DFT results

When B substituting for C in trigonal KNiAu3C6N6 (P312) (substitution level 1/12) is calculated with DFT-r2SCAN, the calculated width of the largest electronic gap close to E_F is 1.398 eV and the calculated HOMO-LUMO energy gap ΔE_HL is 0.165 eV. We ran SevenNet-0 (machine-learned potential) on a neutral Ta vacancy in orthorhombic TaSi3C4 (Amm2) (32-site supercell, all Δμ = 0 relative to the elemental phases) and found that its formation energy E_f is 5.51 eV. We ran DFT-r2SCAN on an orthorhombic Cd2SSe(100) slab (Pmmn) (9.7 Å thick film) and found that its ⟨d_NN⟩ is 2.648 Å, its vertical distance between the film's topmost and bottommost nuclei is 8.036 Å and its closest atom–atom distance is 2.575 Å. We ran rev-vdW-DF2 on S substituting for As in In3AlAsSb3 (P3m1) (1 in 4) (remark: doubtful: it includes the strain energy of another functional's geometry) and found that its substitution energy is -0.30 eV. When a triclinic Ag2PdCoF6(110) slab (P-1) (12.8 Å thick film) is calculated with HSEsol, the highest spin moment of any atom is 3.219 μB. When Hf substituting for Zr (site 2 of 2) in hexagonal Zr4AuC2As (P-6m2) (substitution level 1/16) is calculated with r2SCAN+SOC, the density of electronic states g(E) within roughly 0.4 eV on either side of the Fermi level is 0.466 states/eV per atom. We ran SOGGA on a neutral Cu vacancy in Pd6CuGa (P4/mmm) (32-atom cell) and found that its density of electronic states g(E) within roughly 0.4 eV on either side of the Fermi level is 0.957 states/eV per atom. We ran DFT-r2SCAN on a neutral S vacancy (site 3 of 3) in rhombohedral Cd6HgS3Te4 (R3m) (42 atoms/cell) and found that its avg. 1NN radial relaxation around the defect (+ outward, − inward) is -0.139 Å and its greatest distance moved by any host atom is 0.894 Å. When a neutral S vacancy (5-fold site) in cubic Sc6ZrS8 (Fm-3m) (30-site supercell, all Δμ = 0 relative to the elemental phases) is calculated with r2SCAN+SOC (remark: doubtful: it includes the strain energy of another functional's geometry), the formation energy E_f is 4.29 eV. We ran DFT-r2SCAN on monoclinic Fe3Co2Ni3B4 (Cm) (remark: doubtful: it includes the strain energy of another functional's geometry) and found that its excess enthalpy over a mechanical mixture of Amm2 Co5Ni3B4 and Amm2 Fe5Ni3B4 is -13.15 meV atom⁻¹. When Ba3Cu4Sb4 (C2/m) is calculated with DFT-HSE06, the calculated band gap E_g is 0.00 eV. When trigonal CsYMnBr6 (P312) is calculated with DFT-r2SCAN, the formation energy is -1.98 eV/atom.